{"compound": "LiCmCu₂P₂", "space_group": "P3̄m1, #164", "method": "r²SCAN", "formation energy with spin-orbit coupling [eV/atom]": -0.850, "states at Fermi level with spin-orbit coupling [per eV per atom]": 0.05}
{"compound": "CmCuZnP2", "space_group": "P3m1", "method": "r²SCAN", "formation energy with spin-orbit coupling [eV/atom]": -0.840, "states at Fermi level with spin-orbit coupling [per eV per atom]": 0.04}
{"compound": "AcCm3N4", "space_group": "Amm2", "method": "r²SCAN", "formation energy with spin-orbit coupling [eV/atom]": -1.452, "states at Fermi level with spin-orbit coupling [per eV per atom]": 0.018}
{"compound": "PaCm₂O₆", "space_group": "Immm, #71", "method": "r²SCAN", "formation energy with spin-orbit coupling [eV/atom]": -3.637, "states at Fermi level with spin-orbit coupling [per eV per atom]": 0.30}
{"compound": "Cm₆OsO₁₂", "space_group": "R3̄, #148", "method": "r²SCAN", "formation energy with spin-orbit coupling [eV/atom]": -3.058, "states at Fermi level with spin-orbit coupling [per eV per atom]": 0.51}
{"compound": "Am₂CmN₃", "space_group": "P3̄m1, #164", "method": "r²SCAN", "formation energy with spin-orbit coupling [eV/atom]": -1.467, "states at Fermi level with spin-orbit coupling [per eV per atom]": 1.03}
{"compound": "CmIr₃P", "space_group": "I4mm, #107", "method": "r²SCAN", "formation energy with spin-orbit coupling [eV/atom]": -0.799, "states at Fermi level with spin-orbit coupling [per eV per atom]": 0.62}